Calculated properties

Ga2ZnGeO6 (R3) / PBEsol / ε_s 15.4
WPt5 (P-62m), uniaxial strain ε = +2% along [1-100] / r2SCAN (remark: without LO-TO splitting) / maximum zone-center phonon frequency (no LO-TO splitting) 184 1/cm
SrMg2In (F-43m) / PBEsol / mean atomic volume 26.3 Å³/atom
MnO (Cmc21), -2% biaxial strain in the (001) plane / PBEsol (remark: doubtful: it relaxed to a cell whose proportions differ from the given one's by over 8%) / computed energy gap 0.10 eV; vs experimental value: unstrained MnO (Fm-3m): band gap 3.7 eV